We ran r2SCAN on indium dissolved at low concentration in beta-NTa2 (remark: it replaces Ta) and found that its ΔH_soln (at solute saturation) is 2.85 eV and its ΔV on adding the solute is 4.2 Å³ per solute atom. When scandium dissolved at low concentration in δ-AuSn in No. 194 is calculated with r2SCAN (remark: it replaces Sn), the ΔH_soln (at solute saturation) is 0.95 eV and the ΔV on adding the solute is -4.3 Å³ per solute atom. When ruthenium dissolved at low concentration in WC-type NTa is calculated with r2SCAN (remark: it replaces Ta), the ΔH_soln (at solute saturation) is 2.36 eV and the ΔV on adding the solute is -0.5 Å³ per solute atom. When tellurium dissolved at low concentration in Eu3InO in No. 221 is calculated with r2SCAN+rVV10 (remark: it replaces In), the ΔH_soln (at solute saturation) is -0.12 eV and the ΔV on adding the solute is -3.2 Å³ per solute atom. We ran r2SCAN on barium dissolved at low concentration in ThCr2Si2-type Co2Si2Sr (remark: it replaces Sr) and found that its ΔH_soln (at solute saturation) is 0.44 eV and its ΔV on adding the solute is 6.4 Å³ per solute atom. When dilute N at the O position (N_O) in IrO8Ru3 in No. 71 is calculated with r2SCAN, the ΔH_soln (at solute saturation) is 0.97 eV and the ΔV on adding the solute is 0.2 Å³ per solute atom. When copper dissolved at low concentration in eta-AuSn4 in No. 68 is calculated with r2SCAN (remark: it replaces Au), the ΔH_soln (at solute saturation) is 0.28 eV and the ΔV on adding the solute is -6.9 Å³ per solute atom. When gallium dissolved at low concentration in Laves phase Cu3Mg2Si is calculated with r2SCAN (remark: it replaces Si), the ΔH_soln (at solute saturation) is -0.02 eV and the ΔV on adding the solute is 3.0 Å³ per solute atom.